1. Cu at the Σ17 (530)[001] symmetric tilt grain boundary in bcc Mo, most stable site, one solute atom per 0.87 nm²: r²SCAN shortest Cu-Mo distance from the solute 2.46 Å, atoms-in-molecules (AIM) charge of the Cu solute atom -0.54 e, volume of the Voronoi polyhedron around the Cu solute 15.6 Å³
2. Cu at the coincidence interface of Mo(110) with N-terminated TiN(111), most stable site, one solute atom per 0.98 nm², matched at 14:13 surface cells, rotated by 0.8°, TiN strained by 0.2% and -2.7%: r²SCAN (remark: an idealized interface, with no sites tried inside the TiN) shortest Cu-Mo distance from the solute 2.67 Å, atoms-in-molecules (AIM) charge of the Cu solute atom -0.40 e, volume of the Voronoi polyhedron around the Cu solute 16.0 Å³
3. Mo(110)/BCC Ta(110) coincidence interface doped with Cu, lowest-energy site, 1 solute atom per 0.63 nm², 9:8 coincidence of surface unit cells, 19.5° in-plane rotation, Ta strained by 1.1% and 1.1%: r²SCAN (remark: an idealized interface, with no sites tried inside the Ta; an atom of the conductor has entered the other material) shortest Cu-Mo distance from the solute 2.55 Å, shortest Cu-Ta distance from the solute 2.64 Å, atoms-in-molecules (AIM) charge of the Cu solute atom -0.87 e, volume of the Voronoi polyhedron around the Cu solute 15.2 Å³